DFT results

| Crystal | Symmetry | Case | Method | Remark | ⁹¹Zr anisotropic hyperfine coupling constant b (A∥ = a + 2b) [MHz] |
|---|---|---|---|---|---|
| monoclinic zirconia | - | complex of a native O interstitial and Ge replacing Zr, charge +1, spin 1/2, about C1 symmetry, nucleus: Zr with 8 O at 2.05 to 2.84 Å, 2.84 Å from the atom with the most spin | DD-PBE0 on HSE06 geometries | the isotropic part lacks core polarization | 0.20 |
| ordered Hf$_{0.5}$Zr$_{0.5}$O$_{2}$ | Pc, No. 7 | complex of Y replacing Zr and F replacing O, polar orthorhombic phase, Hf and Zr in alternate (001) planes, charge -1, spin 1/2, on the O site with 1 Hf and 2 Zr at a mean 2.11 Å, about C1 symmetry, nucleus: Zr with 6 O at 2.11 to 2.40 Å and 1 F at 2.19 Å, with the most spin | r²SCAN on HSE06 geometries | hardly checked against measurements for such a metal; this charge is never the stable one; the orbital term is left out, and may be large; the isotropic part lacks core polarization; in a test radical the isotropic part was over 25% off the all-electron value | -10.8 |